silanol-terminated SiO2 (α-cristobalite, (101) face) with 4.9 single ≡Si–OH sites per nm², adsorbed product of the step O-H* + HfBr4 → O-HfBr3* + HBr, adsorbate coverage of 0.61 per nm² / r2SCAN on r2SCAN+rVV10 geometries (remark: the product may have lower forms) / vacuum-level shift upon adsorption (vs. the adsorbate-free surface) 0.40 eV